First-principles data

According to r2SCAN+rVV10, the removal of one surface atom as MoF3(g) on F-covered Mo(100) at a coverage of 20.2 F atoms/nm², starting from the clean surface (0.79 nm² surface cell) (remark: not checked against measurements; a rebuilt layer, which a real surface needn't reach; an upper bound; r2SCAN+rVV10's magnetism here may be an artefact) has a removal energy (at the easiest site found, with any ligands taken from the surface) of 3.39 eV.

According to r2SCAN+rVV10//PBE0-D3(BJ), the gas-phase reaction BHI2 → BI + HI (remark: not checked against measurements) has a reaction enthalpy at 298 K of 355.5 kJ/mol.

According to DD-PBE0 on HSE06 geometries, an O interstitial defect neighboring a substitutional Pt dopant (Oᵢ–Pt_{Si}) in diamond cubic Si (charge +1, spin 1/2, about Cs symmetry, nucleus: Si with 3 Si at 2.36 to 2.39 Å and 1 Pt at 2.37 Å, 2.37 Å from the atom with the most spin, mean of 2 alike) (remark: probably depends on the cell's size) has a net spin on the atom (in its Voronoi cell) of 0.068 electrons.

According to HSE06 ΔSCF on r2SCAN geometries, an O atom (neighbours Ga at 1.82 Å (which has 4 O), In at 2.06 Å (4 O), In at 2.24 Å (5 O); 3.21 Å from the defect) at an O vacancy (charge +2; the missing O was bonded to 2 Ga and 1 Zn; nearest metals Zn at 2.1 Å, Ga at 2.7 Å, Ga at 2.9 Å, Ga at 3.3 Å and Ga at 3.3 Å) in amorphous mixed oxide of indium, gallium and zinc in the atomic proportions 1:2:1 (remark: not checked against measurements; a learned potential made the glass; includes a lasting rearrangement of the glass; without the cell's charged background, about 0.2 eV higher per unit of positive charge) has a core-level O 1s binding-energy shift (relative to its element's mean in the defect-free film) of -0.42 eV.

According to LAK on r2SCAN geometries, a Zn atom (with a share of the trapped electrons; neighbours O at 1.98, 1.99 and 2.06 Å; nearest metal Zn at 2.51 Å; 1.91 Å from the defect) at an O vacancy (charge 0; the missing O was bonded to 4 Zn; nearest metals Zn at 1.5 Å, Zn at 1.9 Å, Zn at 2.2 Å, Zn at 2.3 Å and Zn at 3.3 Å) in indium zinc oxide (amorphous, 1 In per 3 Zn) (remark: such values missed their lab check; a learned potential made the glass; includes a lasting rearrangement of the glass) has a quadrupole coupling C_Q of ⁶⁷Zn of 18.0 MHz and a field-gradient asymmetry η of 0.32.

According to PBEsol on r2SCAN+rVV10 geometries, a slab model of the orthorhombic Pca21 HfO₂ (011) surface (free-standing, 8 cation layers) (polar axis: c, adsorbed HCl: 3 per face, cell area: 37 Å²) (remark: not checked against measurements; includes the effect of the field from its faces' net charge; it may have no barrier to the lower form; rough, as the bare film leaves this phase; only metastable) has an energy change from the bare film (per HCl taken up, negative if favorable) of -1.064 eV.

According to ωB97M-V//ωB97X-D3(BJ), the gas-phase electron–OsF₅ collision process yielding the OsF₄⁺ fragment ion, a neutral F atom and 2 free electrons (remark: not checked against measurements; a ground state's spin is unsure) has a thermochemical threshold energy at 0 K of 14.44 eV.

At the transition-state theory on rev-vdW-DF2//r2SCAN+rVV10 level, the reaction Ru(C6H6)(chd) → Ru(chd)* + C6H6* (Ru(C6H6)(chd) = (benzene)(1,3-cyclohexadiene)ruthenium) at a full inhibitor layer of acetic acid (bound by AcOH → C2H3O2* + ½ H2; 5.6 per nm²) on clean TiN(100) (lateral cell area 1.78 nm², under 10 Pa of gas) (remark: not checked against measurements; from a constrained structure, not a true saddle; with estimated vibrations) shows a log10 of the rate constant of the reaction from the adsorbed state in s⁻¹ (250 °C) of -47.7.

At the r2SCAN+rVV10 level, the reaction GeH4 → GeH3* + H* (dissociative adsorption) on adsorbate-free Ru(0001) (1.01 nm² surface cell) (remark: not checked against measurements; other bonds change too) shows a reaction energy (from the separated reactants to the product) of -4.09 eV.

At the CCSD(T)//ωB97X-D3(BJ) level, the gas-phase electron–HfFCl collision process yielding the HfF⁺ fragment ion, a neutral Cl atom and 2 free electrons (remark: not checked against measurements; spin-contaminated) shows a thermochemical threshold energy at 0 K of 12.19 eV.

At the r2SCAN-D4//ωB97X-D3(BJ) level, the gas-phase dissociative electron attachment e⁻ + SiHF2 → SiF2 + H⁻ (remark: not checked against measurements) shows a thermochemical threshold energy at 0 K of 1.32 eV.

At the PBEsol (partly with r2SCAN force constants) + T-matrix and Boltzmann transport level, vanadium substituting for Ga in zinc-blende GaAs (charge q = 0, 2S = 2, n_def = 1×10²⁰ cm⁻³) (remark: the same calculation in r2SCAN missed its lab check; leaves out scattering by the defect's spin or reorientation; from a small supercell, whose images affect the defect strongly) shows a lattice thermal conductivity at 200 K of 40.2 W/(m K), a lattice thermal conductivity at 400 K of 20.7 W/(m K) and a lattice thermal conductivity at 600 K of 13.7 W/(m K).

According to PBEsol on r2SCAN geometries, the recoil ejection of W from the surface of clean (100) surface of tungsten (kick along the outward normal to the W atom, which has 9 W-W bonds to the surface and is outermost, 0.80 nm² cell at 0 K) (remark: the same calculation in r2SCAN missed its lab check on differences between elements' cohesive energies; the free atom's calculated spin isn't the real one's) has a frozen-atom removal energy (to take neutral W far away with every atom frozen) of 9.19 eV.

At the DFT (r2SCAN) level, a Zn atom (bonded to 4 O; to 5 O without the defect; 3.93 Å from the defect) at an O vacancy (charge +2; the missing O was bonded to 2 In and 1 Zn; nearest metals In at 2.0 Å, In at 2.1 Å, Zn at 2.8 Å, Zn at 3.5 Å and Ga at 3.6 Å) in amorphous InGaZnO4 (remark: not checked against measurements; a learned potential made the glass; includes a lasting rearrangement of the glass; without the cell's charged background, about 0.2 eV higher per unit of positive charge; with the core hole its sign may differ) shows an initial-state Zn 1s binding-energy shift (relative to its element's mean in the defect-free film) of 0.19 eV and an initial-state Zn 1s binding-energy shift (relative to the same atom without the defect) of 0.48 eV.

According to ωB97M-V//ωB97X-D3(BJ), gaseous W(CO)2(NO) (name: dicarbonyl(nitrosyl)tungsten) has a change in the cation's energy on relaxing from the neutral's geometry of -0.49 eV.

According to ωB97M-V//PBE0-D3(BJ), the gas-phase reaction V(NEtMe)4 + HF → VF(NEtMe)3 + HNEtMe (remark: not checked against measurements) has a reaction enthalpy at 298 K of -80.4 kJ/mol, a Gibbs energy of reaction at 298 K and 1 bar of -96 kJ/mol, a Gibbs energy of reaction at 500 K and 1 bar of -107 kJ/mol and a Gibbs energy of reaction at 700 K and 1 bar of -118 kJ/mol.